DFT results

Formula; Case; Theory; Remark; Atoms-in-molecules (AIM) charge on C in the ground state [e]; Bader atomic charge q(C) in the core-hole final state, hole charge counted [e]; Change in adsorbate Bader electron population from the ground state to the core-hole state (overestimates electron transfer)
hydroxylated α-quartz SiO2(0001) (9.7 geminal OH/nm²); "C atom (in C3H10N, which has no bond to the surface; bonded to 3 H and N) of reacted HNEtMe (turned into C3H10N (with H from the slab, with no bond to the surface)), coverage 0.70 per nm²"; r²SCAN on r²SCAN+rVV10 geometries; other products may be lower; 0.30; -0.77; 0.08